Calculated properties

According to transition-state theory on RPBE//r2SCAN+rVV10, the etch step (*O)3Si(CF3) + HCl(g) → (*O)2SiCl(CF3) + *OH (HCl breaking the Si-O back bond) on α-cristobalite SiO2(101) surface with 4.9 single silanols/nm² (1.63 nm² slab model) (remark: r2SCAN+rVV10 missed its lab check on barriers) has a log10 of the forward rate per vacant site (s⁻¹) from the gas at a reactant partial pressure of 1 Torr and 25 °C of -28.0, a log10 of the forward rate per vacant site (s⁻¹) from the gas at a reactant partial pressure of 1 Torr and 250 °C of -15.1 and a log10 of the forward rate per vacant site (s⁻¹) from the gas at a reactant partial pressure of 1 Torr and 600 °C of -8.1. According to transition-state theory on RPBE//r2SCAN+rVV10, the etch step Cl2(g) → Cl (near the surface, with no covalent bond to it) + Cl (on a further Si), with none of the surface's bonds parted (the first reaction of Cl2 near the Si-Ge back bond of (*Ge)SiCl3; once the site has reacted with 2 Cl2; Ge in place of three of the site's Si neighbours) on Si(100)-(2×1) passivated with one Cl per dimer atom (two per dimer) (A = 1.18 nm² per surface cell) (remark: r2SCAN+rVV10 missed its lab check on barriers; a higher saddle may lie on the way; another bond may react more easily; includes the strain of a crowded layer) has a base-10 logarithm of the forward rate per unoccupied site in s⁻¹, from the gas at 1 Torr, 25 °C of -32.8, a base-10 logarithm of the forward rate per unoccupied site in s⁻¹, from the gas at 1 Torr, 250 °C of -17.6 and a base-10 logarithm of the forward rate per unoccupied site in s⁻¹, from the gas at 1 Torr, 600 °C of -9.4.